Computed values

Task: estimate the PBEsol result for C at a vacancy of Au near Au on Al's site in AlAu [P2_1/m] (replacing one 2e Al atom whose nearest neighbor is Au at 2.61 Å, cell with β = 92°) (remark: not checked against measurements; a lower pair with a displaced host atom isn't counted; may depend on the cell's size).
Answer: ΔEf relative to the most stable C site (Au-rich limit set by E_f = 0 for a native defect) 0.22 eV, ΔEf relative to the most stable C site (Al-rich limit set by E_f = 0 for a native defect) 2.03 eV and defect formation energy relative to the lowest-energy C site, with chemical potentials halfway between their extremes 1.08 eV

Q: What does RPBE give for off-center C on Si's site in RhSi [P213] (remark: not checked against measurements)?
A: The ΔEf relative to the most stable C site (Si-rich limit set by E_f = 0 for a native defect) is 1.65 eV.